Calculated properties

When the reaction OC(O)CFO* → CFC(O)O* + O* on Ir(100) is calculated with harmonic transition-state theory on rev-vdW-DF2 (remark: this method missed its lab check on barriers), the log10(kf/s⁻¹) at 200 °C is 3.9, the log10(kf/s⁻¹) at 300 °C is 5.3, the log10(kf/s⁻¹) at 400 °C is 6.3 and the base-10 logarithm of the per-site reverse rate constant in s⁻¹ at 300 °C and unit coverages is 2.2.
When a shorted capacitor of polar (Pca21) Hf0.5Zr0.5O2 (001) between Ti-ended TiN(111) electrodes (8 cation planes thick, ordered alloy, rock-salt TiN strained to fit the film, abrupt single-domain model, polarization counted from cubic fluorite, polarized from bottom to top, with one added O atom between cation planes 4 and 5 from the bottom, one per 79 Å², neutral cell) is calculated with r2SCAN+rVV10 (remark: not checked against measurements; the added atom left the layer that it was put in; the film became distorted at an interface), the post-relaxation distance from the extra O to its nearest Zr is 2.12 Å, the distance from the added O to the nearest O (after relaxation) is 2.35 Å and the post-relaxation distance from the extra O to its nearest Hf is 2.08 Å.
We ran DFT-HSE06 on Ni at the Zr position (NiZr) in monoclinic ZrO₂ (net spin moment: 2 μB for charge -2, 1 μB for charge -3) (remark: from an extrapolated curve; such values missed their lab check) and found that its structural relaxation energy of the q = -3 state from the atomic positions of the q = -2 state is 1.50 eV.
When interstitial Pt in ScAl7N8 (Cm) (an ordered alloy) is calculated with DFT-r2SCAN (remark: the spin is unsure; a lower state may be missing; this charge state isn't settled), the μ_Pt in the PAW sphere at defect charge state q = +1 is 0.39 Bohr magnetons.
When Na at the Al position (NaAl) in w-AlN (spin magnetic moments of 2 and 1 μB in charge states 0 and -1, respectively, metastable in charge state -1) is calculated with HISS (remark: such barriers missed their lab check, and real ones can be far lower), the hole capture barrier from Marcus theory (initial charge state -1) is 0.26 eV.
We ran r2SCAN+rVV10 on an isolated slab of 7 cation layers cleaved from bulk α-Al₂O₃ (corundum, R3̄c) along the (0001) plane (clean 2×2 slab cell, 1 In replacing Al per 78 Å² cell, dopants in the surface cation layer, indices w.r.t. the 4.8 × 4.8 × 13.0 Å cell) (remark: not checked against measurements) and found that its solution energy (taking up bixbyite In2O3 and giving off corundum) is 0.757 eV per In and its change in vacuum-level discontinuity on dopant incorporation (surface near the dopants minus remote surface) is -0.50 eV.
We ran rev-vdW-DF2//r2SCAN+rVV10 on the removal of one surface atom as Rh(g) on initially bare Rh(100), after adsorbing 7.0 F per nm² (1.15 nm² cell) (remark: not checked against measurements; an upper bound) and found that its lowest-energy removal cost among the sites examined, any ligands taken off the surface is 6.79 eV.
When atomic H adsorbed on Ni/Si-terminated NiSi(111) precovered with 1.3 (EtCp) per nm² (lateral cell area: 1.54 nm²) is calculated with rev-vdW-DF2, the shortest H–Si bond length between adsorbate and surface is 1.51 Å.
When an In atom (bonded to 5 O and 1 H; to 6 O without the defect; 2.17 Å from the defect) at interstitial H (charge -1; as H on metal; nearest metals In at 1.8 Å, In at 2.2 Å, Zn at 2.8 Å, In at 3.2 Å and Ga at 3.4 Å) in amorphous mixed oxide of indium, gallium and zinc in the atomic proportions 3:2:1 is calculated with HSE06 on r2SCAN geometries (remark: such values missed their lab check, which had only other elements; a learned potential made the glass; usually not the lowest form at this charge), the ¹¹⁵In nuclear quadrupole coupling constant (C_Q) is -291 MHz.
We ran ωB97X-D3(BJ) on the transition state of the gas-phase protolysis Ni(CH2CHCH2)Cp + CH3SH → Ni(CH2CHCH2)(CH3S) + CpH (on the singlet potential energy surface) and found that its Ni···C separation in the bond undergoing cleavage is 2.20 Å, its Mayer bond order of the breaking Ni–C bond is 0.65, its H···S separation in the bond undergoing cleavage is 1.72 Å, its Mayer bond order of the breaking H–S bond is 0.41, its r_Ni–S (forming bond) is 2.19 Å and its forming-bond Ni-S Mayer BO is 0.72.
When Co at the Ti position (CoTi) in rutile TiO₂ (P4₂/mnm) (net spin moment: 3 μB for charge +2, 2 μB for charge +1) is calculated with HISS (remark: the same atoms are lower as another defect; one charge is never the lowest (negative U); depends on the cell's size; such values missed their lab check), the vertical emission energy for recombination of a conduction band electron with the defect in charge state +2 is 1.75 eV.
We ran r2SCAN on HSE06 geometries on the O-B pair (OC–BC) in C (Fd3̄m) (charge 0, spin 1/2, about Cs symmetry, nucleus: C with 4 C at 1.48 to 1.55 Å, 1.48 Å from the atom with the most spin) (remark: in a test radical the isotropic part was over 25% off the all-electron value) and found that its isotropic HFCC for ¹³C is -28.4 MHz and its ¹³C anisotropic hyperfine parameter b (A∥ = a + 2b) is 1.07 MHz.
We ran DFT-HSE06 on the Ti-Al pair (TiHf–AlSi) in zircon-type HfSiO₄ (charge +2, spin 3/2, about C1 symmetry, nucleus: O with 1 Al at 1.81 Å and 2 Hf at 2.20 to 2.37 Å, with the most spin) and found that its ¹⁷O A-tensor eigenvalue of smallest magnitude is 26.1 MHz, its intermediate-magnitude principal value of the ¹⁷O hyperfine tensor is 26.7 MHz, its principal component of A(¹⁷O) with the largest absolute value is -99.9 MHz and its core correction A1c to the ¹⁷O Fermi-contact hyperfine coupling is 35.4 MHz.
We ran DFT (LDA) on In-doped wurtzite Zn₀.₆₇Mg₀.₃₃O with In on 4.17% of cation sites and charge-compensating vacancies on 2.08% of cation sites (0 GPa, Zn₂₉Mg₁₆In₂O₄₈ quasirandom supercell, single configuration) (remark: not checked against measurements) and found that its c-axis longitudinal acoustic velocity with piezoelectric stiffening is 6.42 km s⁻¹.
When CHOH(ads) on CO-precovered Ru(101̄5) with a CO areal density of 8.9 × 10^14 cm⁻² (lateral cell area: 1.35 nm²) is calculated with rev-vdW-DF2 (remark: the search may have missed a lower arrangement of the layer), the Bader charge on the adsorbate (net) is -0.18 e, the change in work function due to adsorption is -0.29 eV and the highest harmonic vibrational frequency of the adsorbate is 3285 cm⁻¹.
When tetragonal (P42/nmc) HfO₂:K with K at a cation-site fraction of 6.25% and compensating V_O at an O-site fraction of 4.69% (0 GPa, Hf₃₀K₂O₆₁ quasirandom supercell, single configuration) is calculated with DFT-PBEsol (remark: the same calculation in r2SCAN+rVV10 missed its lab check; the tetragonal cell is distorted, and is tetragonal only on average; the cell is held, and may deform if free), the orientationally averaged static dielectric constant, clamped cell is 44.4, the ε_min^S (static, smallest principal value) is 23.6, the intermediate principal static dielectric constant at constant strain is 27.9 and the largest eigenvalue of the static dielectric tensor at fixed strain is 81.8.